Simulation summary

a-HfO2 covered by crystalline tungsten mononitride, interfacial oxygen 7 nm⁻²
functional: r2SCAN meta-GGA
remark: a learned potential made the glass; this method failed its lab check
effective work function: 5.058 eV

WSSe monolayer (Se side down)/ruthenium(10-10) interface
functional: r2SCAN+rVV10 with HSE06 band edges
remark: this method failed a lab check: a barrier's change between two contacts, against spectra
n-type barrier height: 0.996 eV
p-type barrier height: 0.934 eV

4H-SiC channel with an a-Ti0.8La0.2O1.9 dielectric
functional: r2SCAN with hybrid band edges
remark: a learned potential made the glass
valence band offset (barrier for holes): 1.97 eV

P-4m2 AlGaAs2(100) [zincblende (110)] on I4/mmm Ba2PbO4(001)
functional: r2SCAN+rVV10
ideal work of separation: 0.72 J/m2
closest atomic contact across the interface: 1.70 Å
interface dipole: 2.04 eV

a-Al2O3 covered by largely disordered Sc3Ir, interfacial oxygen 4.5 nm⁻²
functional: r2SCAN meta-GGA
remark: a learned potential made the glass
metal work function after separation from the dielectric: 3.153 eV

Fm-3m ThSe(100) on P4/nmm LaSF(001)
functional: r2SCAN+rVV10
remark: this method failed a lab check: work of separation
ideal work of separation: 1.60 J/m2

ZrIr3 contact to Ga2AsP(001)
functional: r2SCAN with HSE06 band edges
remark: this method failed its lab check
n-type barrier height: 0.67 eV
p-type barrier height: 1.13 eV

scandium(0001) on boron nitride (0001) (layered boron nitride structure)
functional: r2SCAN+rVV10 with HSE06 band edges
n-type barrier height: 2.02 eV